Computed values

compound, symmetry, functional, remark, result
V₂Pd₃, "I4/mmm, no. 139", DFT-r2SCAN, -, mean spins with what they induce (V) 2 μB
KTiCl₄, "C2/c, no. 15", r²SCAN+U+rVV10, -, mean spins with what they induce (Ti) 1 μB
SrBiRhO6, P-31c, DFT-r2SCAN, -, mean spins with what they induce (Rh) 1.98 μB
Sr₃CoPtO₆, "C2/c, no. 15", r²SCAN+U, -, mean spins with what they induce (Co) 3 μB
V₂MoIn, "P4/mmm, no. 123", DFT-r2SCAN, -, mean spins with what they induce (V) 0.73 μB
FeCo₄Al₅, "P4/mmm, no. 123", DFT-r2SCAN, "With all its spins parallel, the crystal lies 19 meV per spin above this order in r2SCAN, which is far more than in the model. So its spins don't follow the model, and none of these values can be relied on", mean spins with what they induce (Fe) 2.08 μB
La₂AlCrS₆, "P2₁/c, no. 14", DFT-r2SCAN, -, mean spins with what they induce (Cr) 3 μB
YSc2Rh, Cmcm, DFT-r2SCAN, -, mean spins with what they induce (Y) 0.31 μB; mean spins with what they induce (Sc) 0.31 μB